{"compound": "Mg2CaS3", "space_group": "P-3m1, No. 164", "method": "DFT (r2SCAN)", "rms vibrational amplitude of calcium in the c direction at 298 K [Å]": 0.089, "√⟨u_⊥c²⟩ of Ca at 298 K [Å]": 0.083, "rms vibrational amplitude of magnesium in the c direction at 298 K [Å]": 0.097, "√⟨u_⊥c²⟩ of Mg at 298 K [Å]": 0.100, "rms vibrational amplitude of sulfur in the c direction at 298 K [Å]": 0.082, "√⟨u_⊥c²⟩ of S at 298 K [Å]": 0.083}
{"compound": "TiSc4N4", "space_group": "I4/m, No. 87", "method": "DFT (r2SCAN)", "Sc root mean square displacement (1D RMSD) at 298 K [Å]": 0.056, "Ti root mean square displacement (1D RMSD) at 298 K [Å]": 0.061, "N root mean square displacement (1D RMSD) at 298 K [Å]": 0.064}
{"compound": "Ruddlesden-Popper barium orthoplumbate", "system": "mobile electrons", "method": "r²SCAN+SOC", "thermoelectric power (TEP) at 900 K with doping of 1e+18 per cubic centimetre [μV/K]": -549, "thermoelectric power (TEP) at 900 K with doping of 1e+19 per cubic centimetre [μV/K]": -352, "thermoelectric power (TEP) at 900 K with doping of 1e+20 per cubic centimetre [μV/K]": -173, "thermoelectric power (TEP) at 900 K with doping of 1e+21 per cubic centimetre [μV/K]": -68}
{"compound": "TiGa4O8", "space_group": "C2/m, No. 12", "system": "calculated at 600 K", "method": "DFT (r2SCAN)", "Λ_median of heat-carrying phonons [nm]": 11, "v_median of heat-carrying phonons [km s⁻¹]": 3.6, "median phonon scattering time for heat-carrying modes [ps]": 2.8}